compound  case  functional  remark  result
clean (111) facet of Cu  reaction Mo(NtBu)2(NMe2)2 → Mo(NtBu)2(NMe2)* + NMe2* (Mo(NtBu)2(NMe2)2 = bis(tert-butylimido)bis(dimethylamido)molybdenum), surface cell area 1.48 nm², p = 10 Pa  transition-state theory on rev-vdW-DF2//r²SCAN+rVV10  this method missed its lab check on sticking probabilities  Arrhenius activation energy referenced to the adsorbed state at 250 °C 0.77 eV; log10[k(250 °C)/s⁻¹] for the adsorbed precursor state reacting 6.4; log10 of the rate constant of the reverse reaction in s⁻¹ at 250 °C 1.2; log10 of forward reaction events per site per second at 250 °C, disregarding the reverse reaction -0.8
amorphous HfO2 with 6.7 OH per nm²  reaction O-H* + Hf(OtBu)4 → O-Hf(OtBu)3* + tBuOH (Hf(OtBu)4 = tetrakis(tert-butoxo)hafnium) at a full inhibitor layer of butylphosphonic acid (bound by BuPO3H2 + OH* → PC4H10O3* + H2O; 3.3 per nm²), less one molecule per cell,, 1.19 nm² cell, gas at 10 Pa  transition-state theory on ωB97M-V//r²SCAN+rVV10  not checked against measurements; a surface atom is drawn up, over an unknown barrier; an unconfirmed saddle; crowded by its periodic images; one patch of a glass that a learned potential made; with estimated vibrations  Arrhenius activation energy referenced to the adsorbed state at 250 °C 0.97 eV; log10[k(250 °C)/s⁻¹] for the adsorbed precursor state reacting 3.0